With r2SCAN meta-GGA, we obtain for niobium arsenide in P-6m2 a ΔHf of -0.79 eV/atom.